Computed values

We ran DFT (r2SCAN) on Y₃Rh₂Cu (No. 164) and found that its bulk modulus B is 101 GPa.
We ran DFT (r2SCAN) on Li₂Mg₃Cl₈ (No. 12) and found that its mean atomic volume is 21.2 A^3/atom.
We ran DFT (r2SCAN) on the (332) surface of Hf2Ni (I4/mcm) (no spin) and found that its WF is 3.98 eV.
When Fe₉Co₂ (No. 12) is calculated with DFT (r2SCAN), the bulk modulus B is 187 GPa.
When Li₂IrSn (No. 216) is calculated with the RPA on the bulk modulus (on r2SCAN's orbitals), the bulk modulus K calculated within the RPA is 101.2 GPa.
We ran DFT (r2SCAN) on a (100)-oriented surface of Ba₅OS₄ (No. 79) and found that its surface formation energy is 0.45 J m-2.
We ran hybrid DFT (HSE06) on BaZn(CO₃)F₂ (No. 176) and found that its computed Eg (direct) is 7.21 eV.
When TiFeAs (No. 189) is calculated with r2SCAN+DMFT at 600 K with a fixed double counting, paramagnetic, the energy gap from paramagnetic DMFT is 0.0 eV, the largest equal-time local moment ⟨m_z²⟩^(1/2) from dynamical mean-field theory (DMFT) is 1.96 μ_B and the maximum single-axis long-lived local moment of the paramagnetic phase from DMFT is 1.12 μ_B.
We ran DFT (r2SCAN) on VFeCoSi (No. 216) and found that its ΔEf is -0.41 eV/atom.
We ran the RPA on the spins' coupling (on r2SCAN+U's orbitals) on orthorhombic CaVO₃ and found that its E_AFM − EFM (RPA) is -37 meV per magnetic atom and its J_RPA for the M–X–M superexchange path is -18.3 meV.
When Ti₂Rh₆B (No. 225) is calculated with DFT (r2SCAN), the mean atomic volume is 13.4 A^3/atom.
We ran r2SCAN+rVV10 on MgHg2Cd2Te5 (I-4m2) and found that its ΔEf is -0.47 eV/atom.